When the O self-interstitial in low quartz (SiO2) (total magnetic moment 1 μB for q = +1 and 0 μB for q = 0, metastable configuration at q = +1) is calculated with HISS (remark: this method missed its lab check), the (+/0) donor level above the valence band is 1.68 eV and the (+/0) donor level below the conduction band is 7.29 eV.